compound  space group  functional  E_form [eV atom⁻¹]  measured
vanadium(III) chloride  R-3, #148  r2SCAN+rVV10  -1.69  formation enthalpy -137 kcal/mol, or -1.485 eV/atom (298 K)
Bi2 C4 K1  P2_1/m, #11  r2SCAN+rVV10  -0.07  -
Al3 Rh1 Sc2  P6_3/mmc, #194  r²SCAN  -0.80  -
In1 Zr2  P6_3/mmc, #194  r²SCAN  -0.34  -
Cs2MnVI6  Fm-3m  r2SCAN+U+rVV10  -1.17  -
Co3 Ge1 Si2  P3, #143  r²SCAN  -0.30  -
potassium dicyanamide  P1, #1  r²SCAN  -0.24  -
Co1 Fe2 N1 Rh1  P4/mmm, #123  r²SCAN  -0.11  -
Cd2 Cr3 Rh1 Se8  C2/c, #15  r²SCAN  -0.77  -
VO  Amm2  r2SCAN+U+rVV10  -2.09  VO (face-centred cubic, Fm-3m): formation enthalpy -431.8 kJ/mol, or -2.238 eV/atom (298 K)
Mn3 Se4  I-42m, #121  r²SCAN  -0.67  -
Cs3ScSiS5  C2/m  HSE06  -1.48  -
As1 K1 Li6 Se2  R-3m, #166  r²SCAN  -1.14  -
K2 Sn4 Sr1  Cmcm, #63  r²SCAN  -0.31  -
Cs1 Ni2 Se3  R-3m, #166  r2SCAN+rVV10  -0.67  -
Eu2RhIr  Amm2  PBE  -0.38  -